DFT results

1. 2H-AgInO2 (P63/mmc), -3% biaxial strain in the (0001) plane, other dimensions held: LDA (remark: doubtful: the gap is so narrow that the bands may be inverted) electron effective mass 0.29 m_e